Compound	Symmetry	System	Functional	Result
calcium hydroxide bromide	P63mc	-	the Bethe-Salpeter equation (on r2SCAN's bands)	lowest singlet exciton binding energy from the Bethe–Salpeter equation 0.506 eV; energy of the first bright exciton relative to the lowest singlet exciton 0.000 meV; energy difference ΔE between the first non-dark singlet state and the lowest singlet state 0.000 meV
water	C2221	-	the Bethe-Salpeter equation (on r2SCAN's bands)	lowest singlet exciton binding energy from the Bethe–Salpeter equation 1.590 eV; E(S1) − E(T1) 188.4 meV; lowest bright exciton oscillator strength for optimally polarised light 0.6 per nm³; total oscillator strength of the lowest bright exciton 0.19 per nm³; energy difference ΔE between the first non-dark singlet state and the lowest singlet state 0.000 meV; energy of the first bright exciton relative to the lowest singlet exciton 0.000 meV
SrHfTi2O7	I-4m2	gap: G0W0	the Bethe-Salpeter equation (on r2SCAN's bands)	lowest singlet exciton binding energy from the Bethe–Salpeter equation 0.390 eV; energy difference ΔE between the lowest bright exciton and the lowest singlet state 61 meV; energy difference ΔE between the first non-dark singlet state and the lowest singlet state 61 meV; total oscillator strength of the lowest bright exciton 2.18 per nm³; lowest bright exciton oscillator strength for optimally polarised light 3.3 per nm³; E(S1) − E(T1) 28.0 meV
KB3S5	P1	gap: G0W0	the Bethe-Salpeter equation (on r2SCAN's bands)	lowest singlet exciton binding energy from the Bethe–Salpeter equation 0.861 eV; energy of the first bright exciton relative to the lowest singlet exciton 215 meV; energy difference ΔE between the first non-dark singlet state and the lowest singlet state 0.000 meV; total oscillator strength of the lowest bright exciton 1.02 per nm³; lowest bright exciton oscillator strength for optimally polarised light 3.1 per nm³; E(S1) − E(T1) 224.2 meV
LiDy4MgHfTaO12	P-1	gap: G0W0	the Bethe-Salpeter equation (on r2SCAN's bands)	lowest singlet exciton binding energy from the Bethe–Salpeter equation 0.975 eV; energy of the first bright exciton relative to the lowest singlet exciton 145 meV; energy difference ΔE between the first non-dark singlet state and the lowest singlet state 50 meV; total oscillator strength of the lowest bright exciton 0.43 per nm³; lowest bright exciton oscillator strength for optimally polarised light 1.3 per nm³; E(S1) − E(T1) 234.6 meV
ordered K0.5Na0.5MgHF2	P4/mmm	-	the Bethe-Salpeter equation (on r2SCAN's bands)	lowest singlet exciton binding energy from the Bethe–Salpeter equation 1.462 eV; energy of the first bright exciton relative to the lowest singlet exciton 0.000 meV; energy difference ΔE between the first non-dark singlet state and the lowest singlet state 0.000 meV; total oscillator strength of the lowest bright exciton 5.57 per nm³; lowest bright exciton oscillator strength for optimally polarised light 8.4 per nm³; E(S1) − E(T1) 850.6 meV
AlSe2O5F	P2/c	-	the Bethe-Salpeter equation (on r2SCAN's bands)	lowest singlet exciton binding energy from the Bethe–Salpeter equation 1.923 eV; energy of the first bright exciton relative to the lowest singlet exciton 54 meV; energy difference ΔE between the first non-dark singlet state and the lowest singlet state 54 meV; total oscillator strength of the lowest bright exciton 1.04 per nm³; lowest bright exciton oscillator strength for optimally polarised light 3.1 per nm³; E(S1) − E(T1) 955.5 meV
Hg3S2O7	C2/c	-	the Bethe-Salpeter equation (on r2SCAN's bands)	lowest singlet exciton binding energy from the Bethe–Salpeter equation 0.591 eV; energy of the first bright exciton relative to the lowest singlet exciton 0.000 meV; energy difference ΔE between the first non-dark singlet state and the lowest singlet state 0.000 meV; total oscillator strength of the lowest bright exciton 0.16 per nm³; lowest bright exciton oscillator strength for optimally polarised light 0.5 per nm³; E(S1) − E(T1) 710.1 meV
Na6PdGe2S8	P-1	-	the Bethe-Salpeter equation (on r2SCAN's bands)	lowest singlet exciton binding energy from the Bethe–Salpeter equation 1.243 eV; energy difference ΔE between the first non-dark singlet state and the lowest singlet state 823 meV; E(S1) − E(T1) 410.1 meV
Ba2PdV2O8	C2/m	-	the Bethe-Salpeter equation (on r2SCAN's bands)	lowest singlet exciton binding energy from the Bethe–Salpeter equation 1.972 eV; energy of the first bright exciton relative to the lowest singlet exciton 1273 meV; energy difference ΔE between the first non-dark singlet state and the lowest singlet state 1273 meV; total oscillator strength of the lowest bright exciton 0.29 per nm³; lowest bright exciton oscillator strength for optimally polarised light 0.9 per nm³; E(S1) − E(T1) 458.9 meV
K10Ge(PO4)4	P1	gap: G0W0	the Bethe-Salpeter equation (on r2SCAN's bands)	lowest singlet exciton binding energy from the Bethe–Salpeter equation 1.316 eV; energy of the first bright exciton relative to the lowest singlet exciton 0.000 meV; energy difference ΔE between the first non-dark singlet state and the lowest singlet state 0.000 meV; total oscillator strength of the lowest bright exciton 0.59 per nm³; lowest bright exciton oscillator strength for optimally polarised light 1.8 per nm³; E(S1) − E(T1) 1524.2 meV
LiSiC2	I-4m2	gap: G0W0	the Bethe-Salpeter equation (on r2SCAN's bands)	lowest singlet exciton binding energy from the Bethe–Salpeter equation 0.600 eV; energy of the first bright exciton relative to the lowest singlet exciton 250 meV; energy difference ΔE between the first non-dark singlet state and the lowest singlet state 250 meV; total oscillator strength of the lowest bright exciton 0.10 per nm³; lowest bright exciton oscillator strength for optimally polarised light 0.3 per nm³; E(S1) − E(T1) 65.1 meV
(B3P4H16)(BF4)	Cm	-	the Bethe-Salpeter equation (on r2SCAN's bands)	lowest singlet exciton binding energy from the Bethe–Salpeter equation 1.664 eV; energy of the first bright exciton relative to the lowest singlet exciton 0.000 meV; energy difference ΔE between the first non-dark singlet state and the lowest singlet state 0.000 meV; total oscillator strength of the lowest bright exciton 5.57 per nm³; lowest bright exciton oscillator strength for optimally polarised light 16.7 per nm³; E(S1) − E(T1) 575.5 meV
BNH	Cm	-	the Bethe-Salpeter equation (on r2SCAN's bands)	lowest singlet exciton binding energy from the Bethe–Salpeter equation 1.076 eV; energy of the first bright exciton relative to the lowest singlet exciton 0.000 meV; energy difference ΔE between the first non-dark singlet state and the lowest singlet state 0.000 meV; total oscillator strength of the lowest bright exciton 9.53 per nm³; lowest bright exciton oscillator strength for optimally polarised light 28.6 per nm³; E(S1) − E(T1) 142.0 meV
Cs2S2O5	P21/m	-	the Bethe-Salpeter equation (on r2SCAN's bands)	lowest singlet exciton binding energy from the Bethe–Salpeter equation 1.800 eV; energy of the first bright exciton relative to the lowest singlet exciton 59 meV; energy difference ΔE between the first non-dark singlet state and the lowest singlet state 59 meV; total oscillator strength of the lowest bright exciton 1.05 per nm³; lowest bright exciton oscillator strength for optimally polarised light 3.2 per nm³; E(S1) − E(T1) 1528.8 meV
Ca4CoHf5Ti5TaO28	P1	-	the Bethe-Salpeter equation (on r2SCAN's bands)	lowest singlet exciton binding energy from the Bethe–Salpeter equation 1.728 eV; E(S1) − E(T1) 665.1 meV; energy difference ΔE between the first non-dark singlet state and the lowest singlet state 222 meV